Calculated properties

Formula	Symmetry	Functional	N(E) within ~0.2 eV of EF [states/eV per atom]	⟨vF⟩ [10⁵ m/s]	Near-EF spin polarization [%]	Largest on-site spin moment [μB]
PdNi2Ga	P4/mmm	r2SCAN	0.613	3.119	-64.56	0.479